Simulation summary

r2SCAN run on Mo2C in Pbcn, Cr_Mo defect, rich limits set by the pure elements or spontaneous vacancies, ignoring other compounds (remark: not checked against measurements) finished: defect formation energy of dissolved Cr, Mo-rich chemical potentials, bulk Cr reference = 0.41 eV, defect formation energy of dissolved Cr, C-rich chemical potentials, bulk Cr reference = 0.15 eV
rev-vdW-DF2 run on atomic Ir adsorbed on Ir(211) precovered with 3.7 O per nm², 1.09 nm² cell finished: sum of net atomic Bader charges over the adsorbate = 0.27 e, ΔΦ_ads = -0.22 eV, wavenumber of the stiffest harmonic adsorbate mode = 172 1/cm
HSE06 ΔSCF on r²SCAN+rVV10 geometries run on pristine (-111) facet of m-HfO2, surface Hf atom (bonded to 6 O, and to N of the adsorbate; 1.1 Å below the adsorbate-free surface's top heavy atom; one of 2 alike) beside the adsorbed product of the step Hf(NMe2)3* → Hf(NMe2)2* + NMe2* (earlier: Hf(NMe2)4 dissociates at its bond to NMe2), coverage 0.76 per nm² (remark: its lab check passed, but had no case like this; the product may have lower forms; less sure for a transition metal in a compound) finished: Hf 4f7/2 relative binding energy (substrate line set to zero) = -0.29 eV
HSE06 ΔSCF on r²SCAN+rVV10 geometries run on hydroxylated wurtzite ZnO(0001), with 5.6 bridging OH per nm², Si atom (bonded to 3 H and Si) of intact adsorbed Si2H6, coverage 0.92 per nm² (remark: not checked against measurements; the slab has an unscreened polarization field; at best metastable, as a reacted form is lower; a bond of the surface opens) finished: Si 2p3/2 core-level shift with respect to Si bound to 3 H and another Si in gaseous Si2H6 = -3.27 eV
r2SCAN run on Ni on a Ru site at the Σ7 (321)[-111] symmetric tilt grain boundary of CsCl-structured RuAl, substituting on the most compressed Ru site, one solute atom per 1.00 nm² (remark: not checked against measurements) finished: E_seg relative to a substitutional site in bulk RuAl (negative if bound) = -0.52 eV
r²SCAN ΔSCF on r²SCAN+rVV10 geometries run on F-terminated amorphous Al2O3 (7.2 F nm⁻²), C atom (bonded to 2 C and F; one of 2 alike) of intact adsorbed hexafluorobutadiene, coverage 0.90 per nm² (remark: not checked against measurements; one small patch, and a learned potential made the glass; the surface is metastable, as it has a lower form) finished: ΔEB(C 1s) relative to C(2 C, F) in gaseous C4F6 = 0.19 eV, initial-state part of the C 1s shift (relative to C bonded to 2 C and F in gaseous C4F6) = 1.01 eV, final-state (screening) part of the C 1s shift (relative to C bonded to 2 C and F in gaseous C4F6) = -0.82 eV
PBE0-D3(BJ)/SMD//B3LYP-D4 run on the aqueous reaction HF + GeF2(OH)(GeH3) → GeH4 + GeF3(OH), undissociated molecules at 1 mol/L in pure water, no explicit solvent (remark: checked against only a few measurements; the continuum hydrates HF too weakly) finished: Gibbs free energy of reaction at 25 °C = 18.7 kJ mol⁻¹
LAK on r²SCAN geometries run on a-InGaZnO (In:Ga:Zn = 1:4:1), Ga atom (neighbours O at 1.88, 1.90 and 1.98 Å; H at 2.16 Å; nearest metal Ga at 2.64 Å; 1.57 Å from the defect) at an O vacancy with one H 2.2 Å away (charge 0; as H on metal; the missing O was bonded to 3 Ga; the metals nearest to the vacant site are Ga at 1.6 Å, Ga at 1.7 Å, Ga at 2.4 Å, Ga at 3.7 Å and Ga at 3.7 Å) (remark: not checked against measurements; a learned potential made the glass; the isotropic part lacks core polarization; this form is never the stable one in HSE06) finished: isotropic component of the ⁶⁹Ga hyperfine coupling tensor = 1700 MHz, smallest-magnitude principal value of the ⁶⁹Ga hyperfine tensor = 1646 MHz, principal ⁶⁹Ga hyperfine coupling constant of intermediate magnitude = 1655 MHz, largest-magnitude principal component of the gallium-69 hyperfine interaction = 1800 MHz
rev-vdW-DF2 run on the reaction Si3H8* → SiH3SiHSiH3* + H* on Ni/Si-terminated NiSi(111) precovered with 1.9 (Cp) per nm², 1.54 nm² cell (remark: this method missed its lab check on clean surfaces' barriers; the saddle has no imaginary mode on a rigid slab; getting through the layer probably has a higher barrier) finished: Ea from the adsorbed reactant = 0.06 eV, reverse barrier referenced to the products adsorbed separately = 1.45 eV, apparent activation barrier, referenced to the gas-phase reactant = -0.54 eV
HISS run on Cu_Ga with added H near the a-HfO2/a-InGaZnO4 interface, 3.1 Å into the amorphous InGaZnO4 from interface 1 (remark: one site in one model; not checked against measurements) finished: passivation reaction energy referenced to H2 molecules, with the Fermi level at mid-gap of amorphous InGaZnO4 (negative = exothermic) = -2.96 eV
HSE06 run on an O vacancy near the interface of orthorhombic Hf0.5Zr0.5O2(100) on amorphous SiO2, 1.8 Å into the amorphous SiO2 from interface 1, total charge 0, reaction: Si-Si + HF → Si-F + H-Si (remark: one path at one site in one model; an end point may not be fully relaxed; may include a change elsewhere in the stack; the path dips below its end; the products have a lower arrangement; not checked against measurements) finished: EFS − E(site⁰) − E(HF, gas) = -0.32 eV
r2SCAN run on 4H-SiC, (Sc_Si + O_i) complex, 4H polytype, charge 0, Cs symmetry, local vibrational mode: the highest of 2, mainly a stretch of C-O finished: fractional contribution to the mode kinetic energy from a C neighbour 1.36 Å away from the O of the defect = 0.50, KE(defect O)/KE(mode) = 0.47, angle between the c axis and the displacement of the defect O atom = 84 deg
harmonic transition-state theory on rev-vdW-DF2 run on the reaction Cu(hfac)(cod)* → Cu(cyclo[CH2CH2CHCHCH2CHCHCH])(hfac)* + H* on Al/Cu-terminated θ-CuAl2(101), cod: 1,5-cyclooctadiene, hfac: hexafluoroacetylacetonate (remark: this method missed its lab check on barriers; a bond is so stretched that an adsorbate may be little more than its pieces; it probably has a faster way to split; further bonds break past the saddle) finished: log10 of the site-normalized backward rate constant in s⁻¹ at unit coverages, 300 °C = 3.3
DD-PBE0 on HSE06 geometries run on GaAs, (Be_Ga + O_As) complex, charge -1, spin 1/2, about Cs symmetry, nucleus: As with 4 Ga at 2.44 to 2.46 Å, 2.46 Å from the atom with the most spin, mean of 2 alike (remark: this charge is never the stable one; the isotropic part lacks core polarization) finished: isotropic part of the ⁷⁵As hyperfine interaction = 78.5 MHz, ⁷⁵As dipolar hyperfine coupling A_dip (A∥ = A_iso + 2A_dip) = 13.3 MHz
r2SCAN run on OsSi in Pm-3m, unsupported nanowire of diameter 0.56 nm with its axis along [110], made, 8 atoms per repeat, as Os4Si4 (remark: not checked against measurements; magnetic here, unlike the bulk, perhaps spuriously) finished: E − E_bulk per atom at 0 K = 1.497 eV per atom, excess energy per unit nominal surface area at 0 K = 2.63 J m-2
HSE06 run on zircon-type HfSiO4, Ni_Hf defect, charge -1, spin 3/2, about Cs symmetry, nucleus: Si with 4 O at 1.62 Å, 2.82 Å from the atom with the most spin finished: spin-up minus spin-down electron count in the atom's Voronoi cell = -0.001 electrons, PAW-sphere s spin population of the atom = -0.002 electrons, d contribution to the site's PAW-sphere spin magnetisation = -0.001 electrons